First-principles data

compound, symmetry, case, method, distance between the In-P neighbours that the load stretches most (at 0% shear strain) [Å], distance between the In-P neighbours that the load stretches most (at 1.4% shear strain) [Å], distance between the In-P neighbours that the load stretches most (at 3.5% shear strain) [Å], distance between the In-P neighbours that the load stretches most (at 7% shear strain) [Å], distance between the In-P neighbours that the load stretches most (at 10.5% shear strain) [Å], distance between the In-P neighbours that the load stretches most (at 14% shear strain) [Å]
In1 P1, "F4̄3m, No. 216", "ordered substitutional alloy with Ga occupying 1/8 of the In sites, neutral In7GaP8 cell of symmetry F-43m, in shear on (111) along [11-2], other stresses relaxed", DFT (r2SCAN), 2.569, 2.573, 2.579, 2.589, 2.599, 2.608